Q: What does r2SCAN+rVV10 give for C12H20CoN10O6 (space group P-1, no. 2)?
A: The V_zz(Co) is -13.3 ×10²¹ V/m², the Co-site field-gradient asymmetry parameter is 0.31, the abs(C_Q) for Co is 135 MHz and the Co NQR frequency ν_NQR (highest line) is 28.7 MHz.

Task: estimate the r²SCAN result for La2Rh12Si7 (space group P-6, no. 174).
Answer: ⟨V_Bader⟩(La) 19.0 Å^3, ⟨V_Bader⟩(Rh) 17.0 Å^3 and ⟨V_Bader⟩(Si) 10.8 Å^3

Q: What does HSE give for KGeVS3 (space group P2_1/m, no. 11)?
A: The calculated VBM–CBM gap is 0.89 eV.

Task: estimate the r²SCAN result for V6MoGe (space group Cmmm, no. 65).
Answer: stiffness coefficient c44 77.4 GPa, stiffness coefficient c55 64.7 GPa and stiffness coefficient c66 75.2 GPa

Q: What does r²SCAN give for Hf6CO (space group P-31c)?
A: The bulk elastic modulus is 151 GPa.

Q: What does r²SCAN give for Sc6Bi3As2Te (space group C2/m)?
A: The V_zz(As) is -1.39 ×10²¹ V/m², the As-site field-gradient asymmetry parameter is 0.56, the abs(C_Q) for As is 10.5 MHz, the As NQR frequency ν_NQR (highest line) is 5.49 MHz, the V_zz(Te) is 3.25 ×10²¹ V/m² and the Te-site field-gradient asymmetry parameter is 0.86.

Task: estimate the r²SCAN result for Sr11Ru4O24 (space group I4_1/a, no. 88).
Answer: hole eff. mass (ab plane) 19 m_e and hole eff. mass (c direction) 18 m_e

Task: estimate the r²SCAN result for MgZnGeO4 (space group P4_122, no. 91).
Answer: modulus of rigidity (G) 87.6 GPa, elastic modulus 226 GPa, ν 0.29, ρ 5.24 g cm⁻³, bulk modulus 179 GPa and universal anisotropy 0.62

Task: estimate the r²SCAN result for LaCoGe2 (space group Cmcm, no. 63).
Answer: orbital-resolved DOS at E_F for La 5d (eV⁻¹ per La atom) 0.29, orbital-resolved DOS at E_F for La 4f (eV⁻¹ per La atom) 0.054, orbital-resolved DOS at E_F for Co 3d (eV⁻¹ per Co atom) 0.57, orbital-resolved DOS at E_F for Ge 4s (eV⁻¹ per Ge atom) 0.023 and orbital-resolved DOS at E_F for Ge 4p (eV⁻¹ per Ge atom) 0.16

Task: estimate the r2SCAN+rVV10 result for C7H4AgNO2S2 (space group P21/c).
Answer: effective mass of electrons along the crystallographic b axis 1.3 m_e, m_e* at 12° from the (100) plane normal 2.8 m_e and effective mass m_n* for electrons 12° away from the c axis 6.3 m_e

Q: What does r2SCAN+SOC give for Sr3Te2S (space group P-3m1, no. 164)?
A: The bandgap (r2SCAN, SOC included) is 1.79 eV.

Q: What does r²SCAN give for FeIrPt2 (space group Cmmm)?
A: The resistivity–mean free path product along the worst axis is 8.36 ×10⁻¹⁶ Ω m² and the current spin polarisation P is 24 %.

Q: What does r²SCAN give for Pd5CuZn4 (space group P4/mmm)?
A: The Pd 4d orbital occupancy per atom is 9.6, the band center ε_4d − E_F of occupied Pd states is -3.30 eV, the Cu 3d orbital occupancy per atom is 9.8, the band center ε_3d − E_F of occupied Cu states is -2.29 eV, the Zn 3d orbital occupancy per atom is 10 and the band center ε_3d − E_F of occupied Zn states is -7.50 eV.

Q: What does r²SCAN give for TaPd14Cu (space group P4/mmm)?
A: The plasma frequency ω_p is 4.11 eV, the root-mean-square Fermi velocity is 3.50 ×10⁵ m/s, the bulk resistivity × electron mean free path is 12.1 ×10⁻¹⁶ Ω m², the smallest intraband plasma frequency is 3.60 eV, the plasma frequency along the direction where it is highest is 4.34 eV and the resistivity–mean free path product along the best axis is 11.3 ×10⁻¹⁶ Ω m².

Task: estimate the r²SCAN result for Ir2GeAs (space group Pmc2_1, no. 26).
Answer: resistivity–mean free path product along the worst axis 53.0 ×10⁻¹⁶ Ω m²

Q: What does r²SCAN give for BaPdSi2 (space group Cmcm, no. 63)?
A: The electronic density of states at the Fermi level N(E_F) is 0.55 per eV per atom.